Computed values

orthorhombic YIrAl (Pnma, #62) / r²SCAN / 44 component of the elastic stiffness tensor in Voigt notation: 69.9 GPa / 55 component of the elastic stiffness tensor in Voigt notation: 43.2 GPa / 66 component of the elastic stiffness tensor in Voigt notation: 28.3 GPa
orthorhombic Nb14IrPt (Cmmm, #65) / r²SCAN / CIELAB lightness L*: 84 / a*: -1 / yellowness (b*): 7 / colour coordinate C* (CIELAB): 7
orthorhombic BaSrPdSi3 (Fmmm, #69) / r²SCAN / average interband contribution to Im(ε) in the 800–2500 nm range: 19
ZrTiIr (Imma) / r²SCAN (remark: metallic, and in good metals electrons carry most of the heat) / electronic part of the thermal conductivity at 300 K derived from the electrical resistivity via the W–F law: 21 W m-1 K-1 / Pugh ratio (K/G): 2.23 / v_l: 5.31 km s⁻¹ / S-wave velocity V_S: 2.81 km s⁻¹ / mean sound speed: 3.14 km s⁻¹ / T_Debye: 360 K / κ_L,min: 0.90 W m-1 K-1